DFT results

monoclinic (P21/c) ZrO2 with Gd on 3.12% of the cation sites, Sc on 3.12% of the cation sites and compensating vacancies on 1.56% of the O sites, stress-free, one quasi-random Zr30GdScO63 cell; r2SCAN+rVV10 (remark: not checked against measurements); mean optical permittivity: 4.83
gas-phase reaction ReCl3 → ReCl2 + Cl; PBE0-D3(BJ) (remark: a ground state's spin is unsure); bond dissociation enthalpy at 298 K: 318.1 kJ/mol; reaction entropy at 298 K and 1 bar: 107 J/(mol K)
the aqueous oxidation of the Ge-Si bond of GeH2(SiH3)-SiH3 (a cluster model of SiGe) by HO2⁻, no further explicit waters, etchant at 1 mol/L, multistep oxidation; r2SCAN-D4/SMD//B3LYP-D4 (remark: this method missed its lab check; with so few waters the separated reactants lie too high, so the etchant seems too reactive); Gibbs energy of the reactant complex relative to the separated reactants (25 °C): 23.2 kJ/mol; Gibbs energy of the first transition state relative to the separated reactants (Si-O forms, 25 °C): 25.2 kJ/mol; Gibbs energy of the intermediate relative to the separated reactants (with the bond whole, 25 °C): -28.7 kJ/mol; Gibbs energy of the second transition state relative to the separated reactants (Ge-O forms, Ge-Si breaks and O-O breaks, 25 °C): -28.2 kJ/mol; Gibbs energy of the product complex relative to the separated reactants (25 °C): -428.8 kJ/mol
180° DW on (010) in o-HfO₂ (Pca21), with the tetragonal pattern kept and the polar layers in register, strained across the polar axis by 0% along a and -3% along b; r2SCAN meta-GGA (remark: not checked against measurements); wall energy: 478.8 mJ/m²; barrier for the whole wall to move one step (with oxygen staying in its cation tetrahedron): 108.2 mJ/m²; change in polarization across the wall (with oxygen staying in its cation tetrahedron): 114.9 μC/cm²
amorphous InGaZnO₄ with a low mass density of 5.53 g cm⁻³, O atom (bonded to 1 In, 1 Ga and 1 Zn; 2.74 Å from the defect) at an O vacancy (charge 0; the missing O was bonded to 1 In, 1 Ga and 2 Zn; nearest metals Ga at 1.6 Å, Zn at 1.8 Å, In at 2.2 Å, Zn at 2.6 Å and Ga at 3.5 Å); r2SCAN meta-GGA (remark: such values missed their lab check; a learned potential made the glass; the sign means little, as η is near 1); quadrupole coupling C_Q of ¹⁷O: 4.33 MHz; field-gradient asymmetry η: 0.96
the reaction CH2CC* → CH2* + C2* on Cu(111); rev-vdW-DF2 (remark: this method missed its lab check); activation barrier from the adsorbed reactant: 2.03 eV
Ru in P63/mmc, in shear on (10-10) along [0001], other stresses relaxed; r2SCAN meta-GGA; true shear stress (at 1.4% shear strain): 2.78 GPa; true shear stress (at 3.5% shear strain): 6.87 GPa; true shear stress (at 7% shear strain): 13.1 GPa; true shear stress (at 10.5% shear strain): 17.4 GPa; true shear stress (at 12.2% shear strain): 18.6 GPa; true shear stress (at 14% shear strain): 19.1 GPa
e + WH₂F₃ → H + WHF₃+ + 2e (dissociative ionization, gas phase); CCSD(T)//ωB97X-D3(BJ) (remark: not checked against measurements); thermochemical threshold energy at 0 K: 10.80 eV
regular C-C bond with added F near the interface of SiO2 on the polar faces of 4H-SiC (model 4), 1.1 Å into the 4H-SiC from interface 1, the Si face, (0001), of 4H-SiC against SiO2; HSE06 hybrid DFT (remark: one site in one model; a metastable level; the passivant doesn't stay bonded at the defect; the defect moves or rebonds away from this site; this method missed its lab check); transition level above valence band of 4H-SiC (+1/0): 1.48 eV; transition level above valence band of 4H-SiC (0/-1): 0.88 eV
Ta₂CrB₂ in No. 127, r2SCAN structure; PBEsol + Boltzmann transport with a constant relaxation time (remark: the same calculation in r2SCAN missed its lab check on Hall coefficients for a constant mean free path; a component's sign depends on the scattering that is assumed); ordinary weak-field Hall coefficient at 295 K (negative if electron-like) (field along a): -6.31 ×10⁻¹⁰ m³/C; ordinary weak-field Hall coefficient at 295 K (negative if electron-like) (field along c): -18.3 ×10⁻¹⁰ m³/C; ordinary weak-field Hall coefficient at 295 K (negative if electron-like) (averaged over directions): -10.3 ×10⁻¹⁰ m³/C
gas-phase reaction SnMe3(dmae) → SnMe3 + dmae, dmae: 2-dimethylaminoethoxo; ωB97M-V//PBE0-D3(BJ) (remark: not checked against measurements); bond dissociation enthalpy at 298 K: 353.4 kJ/mol; Gibbs energy of reaction at 298 K and 1 bar: 294 kJ/mol; Gibbs energy of reaction at 500 K and 1 bar: 252 kJ/mol; Gibbs energy of reaction at 700 K and 1 bar: 211 kJ/mol
La₂Au in No. 62, r2SCAN structure, axes b < a < c; r2SCAN + spin-orbit coupling + Boltzmann transport with a constant mean free path (remark: not checked against measurements); transverse orbital magnetoresistance Δρ/ρ (averaged over three axes, with field times mean free path at 100 T nm): 2.8 %; transverse orbital magnetoresistance Δρ/ρ (averaged over three axes, with field times mean free path at 1000 T nm): 69 %; longitudinal orbital magnetoresistance Δρ/ρ (averaged over three axes, with field times mean free path at 100 T nm): 0.80 %; longitudinal orbital magnetoresistance Δρ/ρ (averaged over three axes, with field times mean free path at 1000 T nm): 12 %
the gas-phase dissociative electron attachment e⁻ + Te(SH)2 → Te(SH)⁻ + SH; CCSD(T)//ωB97X-D3(BJ) (remark: not checked against measurements); thermochemical threshold energy at 0 K: 0.10 eV
gas-phase reaction e + PtI₄ → PtI₃⁺ + I + 2e with rearrangement of the fragment ion; ωB97M-V//ωB97X-D3(BJ) (remark: not checked against measurements; a ground state's spin is unsure); thermochemical threshold energy at 0 K: 9.62 eV
rock salt magnesium oxide, Vac_{Mg}, charge 0, spin 1, about D4h symmetry, nucleus: O with 5 Mg at 2.01 to 2.06 Å, 3.05 Å from the atom with the most spin, mean of 4 alike; HSE06 hybrid DFT (remark: HSE06, which gave the structure, may spread the hole too far); principal ¹⁷O hyperfine value (smallest in size): 1.92 MHz; principal ¹⁷O hyperfine value (middle in size): -2.83 MHz; principal ¹⁷O hyperfine value (largest in size): -6.87 MHz; core-polarization part of the isotropic ¹⁷O hyperfine coupling: 3.61 MHz
tungsten disilicide in No. 139, W lattice sites left vacant at random, 12.2 per 100 lattice sites, or 37% of the W sites, atoms at rest, averaged over directions; LDA + Kubo-Greenwood on PBEsol geometries (remark: not checked against measurements; over 15% unsure, as the sampled cells differ; the true value may be far higher, owing to localization; the host has few or slow carriers, so it may be off severalfold; many defects may have changed form on relaxing; a cell changed shape, which a film might not allow); residual resistivity: 419 μΩ cm; residual resistivity per defect concentration: 34 μΩ cm per % of sites